wurtzite AlN (space group P63mc), H_i–Mg_Al, charge +1, spin 1/2, about Cs symmetry, nucleus: N with 4 Al at 1.88 to 1.90 Å, 2.93 Å from the atom with the most spin by HSE06 → ¹⁴N isotropic hyperfine coupling constant 2.48 MHz, axial part b of the ¹⁴N hyperfine interaction (A∥ = a_iso + 2b) 3.55 MHz, ¹⁴N nuclear quadrupole coupling constant 0.46 MHz, quadrupolar asymmetry parameter η_Q 0.04, N↑ − N↓ in the atom's Voronoi cell 0.063 electrons, spin-up minus spin-down s occupation in the atom's PAW sphere 0.002 electrons